Calculated properties

formula, case, functional, remark, result
clean (100) surface of TiN, "reaction Mo(NtBu)2(NMe2)2 → Mo(NtBu)2(NMe2)* + NMe2* (Mo(NtBu)2(NMe2)2 = bis(tert-butylimido)bis(dimethylamido)molybdenum) at a full inhibitor layer of 3-hexyne (bound by hexyne → C6H9* + ½ H2; 2.8 per nm²), less one molecule per cell,, 1.78 nm² periodic slab, gas held at 10 Pa", transition-state theory on r²SCAN+rVV10, "not checked against measurements; from a constrained structure, not a true saddle; with estimated vibrations", "Arrhenius activation energy of the reaction from the adsorbed state (250 °C) 1.39 eV; log10 of the prefactor of the reaction from the adsorbed state in s⁻¹ (250 °C) 8.6; log10 of the rate constant of the reaction from the adsorbed state in s⁻¹ (250 °C) -4.9; log10 of the forward rate per site in s⁻¹, ignoring the reverse reaction (250 °C) -11.3"
"HexSH adsorbed on Si(100)-(2×1), with one OH and one H on each dimer, and every OH on the same side of the row", "molecular adsorption, coverage 0.85 nm⁻²", r²SCAN+rVV10, -, "shortest hydrogen bond (S-H···O, from the adsorbate's H to the acceptor) 2.18 Å"